| Compound | Symmetry | System | Functional | Remark | Result |
|---|---|---|---|---|---|
| WMn2Si | Fm-3m | Mo(W), 1 in 8 | r2SCAN+SOC | doubtful: it includes the strain energy of another functional's geometry | ΔE_sub -0.01 eV |
| Na4Ag2I5Cl | C2/m | - | MACE-MPA-0 (machine-learned potential) | - | Debye temperature derived from elastic moduli 120.9 K |
| Fr2KYBr6 | Fm-3m | - | SG4 | - | CBM effective mass 0.35 m_0 |
| Ta2Pd4Ag3 | C2/m | - | PET-OMAD-S (machine-learned potential) | - | atomic volume 15.6 Å³/atom |
| Ag2InAlTe4 | I-4 | - | AM05 | - | calculated widest gap in the density of states around E_F 0.606 eV; calculated gap between the highest occupied and lowest unoccupied levels 0.606 eV |
| Sr2In3Bi2 (100) surface | C2/m | 11.2 Å film | r2SCAN | - | mean density of states in a window of roughly ±0.2 eV centred on E_F 0.476 states/eV per atom |
| Ba2CaTeO6 | Fm-3m | (110) surface, 5.9 Å film | r2SCAN | - | calculated direct gap E_g,dir 2.788 eV |
| ScRhAu2 | P4/mmm | W(Sc), 1 in 8 | HSE06 | - | mean density of states in a window of roughly ±0.4 eV centred on E_F 0.306 states/eV per atom |
| Ga2Al2AsSb3 | P-4m2 | Zn substituting for Ga, 1 in 8 | HSE06 | doubtful: it includes the strain energy of another functional's geometry | ΔE_sub 0.76 eV |
| Al2SnBr6 | R3 | - | HSE06+D3 | - | density ρ 3.411 g/cm3; ⟨d_NN⟩ 2.441 Å; lattice constant a 6.904 Å; unit cell dimension c 23.08 Å; mean shortest distance from Br to any other atom 2.365 Å |
| Ti3GaC | Cmmm | neutral Ti(i), 30-atom cell, from the pure elements | SevenNet-0 (machine-learned potential) | - | formation energy E_f 1.35 eV |
| platinum disulfide | - | neutral v(S) in a sheet, 36-atom cell | r2SCAN | doubtful | ionization potential (IP) 6.10 eV |
| CsRbMg2Sb2 | P4mm | neutral v(Cs), 24-atom cell, from the pure elements | r2SCAN | - | formation energy E_f 2.03 eV |
| WPt2Ni | I4/mmm | - | LDA | doubtful: it includes the strain energy of another functional's geometry | ΔH_f -0.28 eV/atom |
| CaY2ZrP4 | P2/m | - | r2SCAN | - | mean density of states in a window of roughly ±0.4 eV centred on E_F 0.135 states/eV per atom |
| SrCaZr2N4 | Imma | - | PBEsol | doubtful: the cell and its end members may not have kept one structure | mixing energy relative to CaZrN2 and SrZrN2 in the Imma structure 59.13 meV per atom |
| YMn2Si | R3m | - | PBEsol | - | lattice constant a 3.845 Å; unit cell dimension c 15.14 Å |
| Rb2AgBiCl6 | I4/m | (100) surface, 11.0 Å film | HSE06 | - | surface energy σ 0.17 J m⁻² |
| Sr4Pd6Zn2Al7Ga | I-42m | - | BEEF-vdW | - | calculated band gap 0.00 eV |
| YOs2Si2 | I4/mmm | neutral Os-on-Si antisite, 25-atom cell, from the pure elements | PBEsol | - | formation energy E_f 2.76 eV |
| Pt2Au3Ag2 (100) surface | C2/m | 9.5 Å film | r2SCAN | - | mean density of states in a window of roughly ±0.2 eV centred on E_F 0.462 states/eV per atom |
| Pd3Ag4 | Immm | - | r2SCAN | - | mean density of states in a window of roughly ±0.4 eV centred on E_F 0.384 states/eV per atom |
| Mg2PtAl (11-20) surface | P6_3/mmc | 10.9 Å film | PBEsol | - | surface energy σ 1.37 J m⁻² |
| CaHgI2 | R-3m | - | PBEsol | doubtful: it relaxed to a cell whose proportions differ from the given one's by over 8% | bulk modulus B 8 GPa |